First-principles data

crystal	symmetry	functional	result
Sc<sub>2</sub>MgMn	P4/mmm	r2SCAN	450 nm reflectance 46 %; 550 nm reflectance 46 %; 633 nm reflectance 53 %; 650 nm reflectance 54 %
C8H14K2O12	P21/c	r2SCAN+rVV10	B/G 1.83; longitudinal elastic wave velocity (v<sub>l</sub>) 4.56 km/s; v<sub>t</sub> 2.56 km/s; mean sound speed 2.85 km/s; θ<sub>D</sub> 400 K; minimum lattice thermal conductivity κ<sub>min</sub> 1.2 W/(m K)